First-principles data

monoclinic NaNdFeWO$_6$ (P2$_1$, No. 4); r2SCAN+U; hole mass (along b): 2.6 m_e
tetragonal LaTiIr$_2$Ga (I$\bar{4}$m2, No. 119); r²SCAN; wavelength (dip in reflectance): 660 nm; reflectance (dip in reflectance): 43 %
monoclinic K$_3$Ca$_2$NpO$_6$ (C2/m, No. 12); r²SCAN; volume: 16.0 Å³/atom
orthorhombic Na$_3$LiP$_2$O$_7$ (C222$_1$, No. 20); r²SCAN; elastic constant (C44): 18.5 GPa; elastic constant (C55): 40.2 GPa; elastic constant (C66): 23.0 GPa
hexagonal YRh$_6$Sb$_4$ (P$\bar{6}$m2, No. 187); r²SCAN; resistivity times mean free path along worst axis: 30.5 ×10⁻¹⁶ Ω m²
trigonal Gd$_2$NBr$_2$ (P$\bar{3}$m1, No. 164); r2SCAN+rVV10; site moments (Gd): 7.02 μB; site moments (N): -0.15 μB
ZrTi3Rh2 (P4mm); r²SCAN; colour CIELAB (L*): 83; colour CIELAB (a*): -3; colour CIELAB (b*): 5; colour CIELAB (C*): 6
orthorhombic VMo$_2$ (Cmcm, No. 63); r²SCAN; colour CIELAB (L*): 82; colour CIELAB (a*): -2; colour CIELAB (b*): 3; colour CIELAB (C*): 4
tetragonal CaNiIrSi$_2$ (I$\bar{4}$m2, No. 119); r²SCAN; volume: 15.9 Å³/atom
Y5MgAg4 (P4/mmm); r²SCAN; resistivity times mean free path along worst axis: 16.9 ×10⁻¹⁶ Ω m²
(ClO2)RuF6 (P2/c); HSE06; computed band gap: 2.94 eV
Ca2Mg3Ag (P63/mmc); r²SCAN; unscreened plasma energy of free electrons: 4.51 eV; lowest plasmon: 9.50 eV; plasmonic quality −ε1/ε2 at 633 nm: 2.2; sunlight absorbed by an opaque piece: 21 %; daylight through a 10 nm film: 47 %; width of hyperbolic range: 0.00 eV
Li4FeH6 (Im-3m); r²SCAN; field gradient's asymmetry (H): 0.00; quadrupole coupling size (H): 0.054 MHz; highest NQR line (H): 0.040 MHz
tetragonal K$_3$CdH$_5$ (I4/mcm, No. 140); r²SCAN; formation energy: -0.25 eV/atom
AgNiAlF6 (P-31c); r2SCAN+U; electron mass (in the ab plane): 0.58 m_e; electron mass (along c): 0.56 m_e
tetragonal Ti$_4$MnPd (P4/mmm, No. 123); r²SCAN; states at the Fermi level per eV per atom of its element (Ti 3d): 1.01; states at the Fermi level per eV per atom of its element (Mn 3d): 1.29; states at the Fermi level per eV per atom of its element (Pd 4d): 0.19